| Compound | Symmetry | Case | Theory | Remark | Result |
|---|---|---|---|---|---|
| zircon-type hafnium orthosilicate | - | pair made of a hafnium vacancy and titanium replacing hafnium, charge -1, spin 1/2, about C1 symmetry, nucleus: Hf with 8 O at 1.97 to 2.36 Å, 2.36 Å from the atom with the most spin | HSE06 | this charge is never the stable one | Voronoi spin population of the atom -0.008 electrons; d-projected spin magnetization within the atom's PAW sphere -0.007 electrons |
| alpha-aluminium oxide | R-3c, No. 167 | nickel replacing aluminum, charge -2, spin 1/2, about C1 symmetry, nucleus: Ni with 4 O at 1.97 to 2.24 Å, part of the defect and with the most spin | DD-PBE0 on HSE06 geometries | - | Voronoi spin population of the atom 0.952 electrons |
| zinc-blende gallium(III) phosphide | - | pair made of a gallium vacancy and oxygen replacing phosphorus, charge 0, spin 1, about C3v symmetry, nucleus: Ga with 4 P at 2.36 to 2.39 Å, 2.36 Å from the atom with the most spin, mean of 6 alike | r2SCAN on HSE06 geometries | - | Voronoi spin population of the atom 0.018 electrons |
| c-silicon | - | pair made of a chromium interstitial defect and gallium on a lattice site, charge 0, spin 5/2, about C3v symmetry, nucleus: Si with 4 Si at 2.35 to 2.42 Å and 1 Cr at 2.76 Å, 2.76 Å from the atom with the most spin, mean of 3 alike | r2SCAN on HSE06 geometries | - | Voronoi spin population of the atom 0.060 electrons |
| 3C-silicon carbide | F-43m, No. 216 | ruthenium replacing silicon, 3C polytype, charge +1, spin 1/2, about D2d symmetry, nucleus: Ru with 4 C at 1.96 Å, part of the defect and with the most spin | PBEsol on HSE06 geometries | - | Voronoi spin population of the atom 0.551 electrons |
| monoclinic hafnium dioxide | P2₁/c, No. 14 | pair made of lanthanum replacing hafnium and lanthanum replacing hafnium, charge -1, spin 1/2, about C1 symmetry, nucleus: Hf with 7 O at 2.05 to 2.24 Å, 2.15 Å from the atom with the most spin | PBEsol on HSE06 geometries | this charge is never the stable one | Voronoi spin population of the atom -0.011 electrons |
| sinoite (disilicon dinitride oxide) | - | manganese replacing silicon, charge -2, spin 5/2, about C1 symmetry, nucleus: Si with 1 O at 1.56 Å and 3 N at 1.75 Å, 3.13 Å from the atom with the most spin | HSE06 | - | Voronoi spin population of the atom 0.012 electrons; spin-up minus spin-down s occupation in the atom's PAW sphere 0.003 electrons; p contribution to the site's PAW-sphere spin magnetisation 0.005 electrons; d-projected spin magnetization within the atom's PAW sphere 0.004 electrons |
| monoclinic zirconium oxide | - | chromium replacing zirconium, charge -1, spin 3/2, about C1 symmetry, nucleus: Cr with 6 O at 1.93 to 2.23 Å, part of the defect and with the most spin | HSE06 | - | Voronoi spin population of the atom 2.891 electrons; spin-up minus spin-down s occupation in the atom's PAW sphere 0.023 electrons; p contribution to the site's PAW-sphere spin magnetisation 0.024 electrons; d-projected spin magnetization within the atom's PAW sphere 2.842 electrons |
| A-lanthanum(III) oxide | - | pair made of an oxygen vacancy and zirconium replacing lanthanum, charge -2, spin 3/2, on the O site with 4 La at a mean 2.39 Å, about C3v symmetry, nucleus: La with 7 O at 2.39 to 2.79 Å, 3.87 Å from the atom with the most spin, mean of 3 alike | PBEsol on HSE06 geometries | - | Voronoi spin population of the atom 0.037 electrons |
| zinc-blende gallium(III) arsenide | F-43m, No. 216 | pair made of an arsenic vacancy and tin replacing gallium, charge +1, spin 1/2, about Cs symmetry, nucleus: Ga with 4 As at 2.45 to 2.46 Å, 4.13 Å from the atom with the most spin, mean of 2 alike | HSE06 | this charge is never the stable one | Voronoi spin population of the atom 0.025 electrons; spin-up minus spin-down s occupation in the atom's PAW sphere 0.007 electrons; p contribution to the site's PAW-sphere spin magnetisation 0.012 electrons; d-projected spin magnetization within the atom's PAW sphere 0.003 electrons |
| tetragonal germanium oxide | - | rhodium replacing germanium, charge +1, spin 1, about D2h symmetry, nucleus: Rh with 6 O at 1.91 to 1.92 Å, part of the defect and with the most spin | DD-PBE0 on HSE06 geometries | - | Voronoi spin population of the atom 1.091 electrons |
| ordered Hf₀.₅Zr₀.₅O₂ | Pc, No. 7 | pair made of an oxygen vacancy and tungsten replacing hafnium, polar orthorhombic phase, Hf and Zr in alternate (001) planes, charge +3, spin 1/2, on the O site with 2 Hf and 2 Zr at a mean 2.19 Å, about C1 symmetry, nucleus: Zr with 7 O at 2.03 to 2.32 Å, 3.4 Å from the atom with the most spin | HSE06 | - | Voronoi spin population of the atom 0.009 electrons; spin-up minus spin-down s occupation in the atom's PAW sphere 0.004 electrons; p contribution to the site's PAW-sphere spin magnetisation 0.001 electrons; d-projected spin magnetization within the atom's PAW sphere 0.006 electrons |
| C | Fd-3m | Mg on C's site next to O on C's site, charge 0, spin 1, about Cs symmetry, nucleus: C with 4 C at 1.53 to 1.55 Å, 6.13 Å from the atom with the most spin, mean of 2 alike | r2SCAN on HSE06 geometries | the ground state is unsure | Voronoi spin population of the atom 0.034 electrons |
| rutile titania | P4₂/mnm, No. 136 | palladium replacing titanium, charge -2, spin 1, about D2h symmetry, nucleus: Ti with 6 O at 1.86 to 2.00 Å, 3.57 Å from the atom with the most spin, mean of 4 alike | HSE06 | - | Voronoi spin population of the atom 0.024 electrons; p contribution to the site's PAW-sphere spin magnetisation 0.001 electrons; d-projected spin magnetization within the atom's PAW sphere 0.025 electrons |
| alpha-quartz silicon dioxide | - | cadmium replacing silicon, charge -1, spin 1/2, about C1 symmetry, nucleus: Cd with 4 O at 2.03 to 2.40 Å, part of the defect, 2.4 Å from the atom with the most spin | PBEsol on HSE06 geometries | - | Voronoi spin population of the atom 0.008 electrons |
| cubic Y2O3 | Ia-3 | N on O's site next to interstitial H, charge -1, spin 1/2, about C1 symmetry, nucleus: Y with 6 O at 2.27 to 2.35 Å, 3.76 Å from the atom with the most spin | DD-PBE0 on HSE06 geometries | this charge is never the stable one | Voronoi spin population of the atom 0.136 electrons |
| beta-Ga2O3 | C2/m | Hf on Ga's site next to Zn on Ga's site, charge +1, spin 1/2, on the Ga site with 4 O at a mean 1.84 Å and the Ga site with 6 O at a mean 2.00 Å, about C1 symmetry, nucleus: Hf with 6 O at 1.97 to 2.18 Å, part of the defect, 4.7 Å from the atom with the most spin | PBEsol on HSE06 geometries | - | Voronoi spin population of the atom 0.000 electrons |